Simulation summary

compound; system; functional; remark; log10 of the net rate per site in s⁻¹ at 250 °C, ignoring competing reactions; log10 of the net rate per site in s⁻¹ at 400 °C, ignoring competing reactions; log10 of the net rate per site in s⁻¹ at 550 °C, ignoring competing reactions
amorphous SiO₂ with 4.1 OH/nm²; "reaction O-[C3H9Si]* + MoO2Cl2 → O-MoO2Cl* + [C3H9Si]Cl at a full inhibitor layer of (dimethylamino)trimethylsilane (bound by SiMe3(NMe2) + H* → SiC3H9* + C2H7N; 2.8 per nm²), less one molecule per cell,, surface cell area 1.45 nm², p = 10 Pa"; transition-state theory on optB88-vdW//r²SCAN+rVV10; "not checked against measurements; one patch of a glass that a learned potential made; the slab has a lower form; with estimated vibrations"; -8.9; -7.0; -5.7